Within transition-state theory on HSE06-D3(BJ)//r²SCAN+rVV10, the reaction Ge (second layer) + Si (top layer) → Ge (top layer) + Si (second layer) (direct exchange between the top two layers; the two bonded atoms swap places directly, with no adatom or vacancy to help) on Si(001)-(2×1):Cl at an in-plane strain of +3.0% (lateral cell area of 2.51 nm²) (remark: not checked against measurements) is found to have a log10 of the rate coefficient for crossing the barrier, in s⁻¹, at 400 °C of -14.0, a log10 of the rate coefficient for crossing the barrier, in s⁻¹, at 600 °C of -7.7, a log10 of the rate coefficient for crossing the barrier, in s⁻¹, at 800 °C of -3.7 and a log10 of the rate coefficient for crossing the barrier, in s⁻¹, at 1000 °C of -1.0. Within transition-state theory on r²SCAN+rVV10, the reaction O-ZrCl3* + H2O + H2O → O-ZrCl2(OH)* + HCl + H2O (co-reactant's ligand exchange; following O-H* + ZrCl4 → O-ZrCl3* + HCl; the grafted Zr is bonded to one O and one OH of the surface) on α-cristobalite SiO2(101) with 4.9 single silanols per nm² (1.63 nm² cell) (remark: this method missed its lab check on barriers; the products lie above the transition state) is found to have a log10 of the rate coefficient in s⁻¹ for crossing the barrier out of the adsorbed state at 100 °C of -2.3, a log10 of the rate coefficient in s⁻¹ for crossing the barrier out of the adsorbed state at 200 °C of 1.1, a log10 of the rate coefficient in s⁻¹ for crossing the barrier out of the adsorbed state at 300 °C of 3.4 and a log10 of the rate coefficient in s⁻¹ for crossing the barrier out of the adsorbed state at 400 °C of 5.0. Within transition-state theory on r²SCAN+rVV10, the reaction SiHCl3(g) + H* → SiHCl2* + HCl(g) (exchange with a surface group; the two bonds swap partners) at a surface Si atom that is rebonded to a step on H-covered Si(001)-2×1 with rebonded SB steps (4.73 nm² cell) (remark: not checked against measurements) is found to have a log10 of the rate coefficient in s⁻¹ for crossing the barrier out of the adsorbed state at 800 °C of 4.4.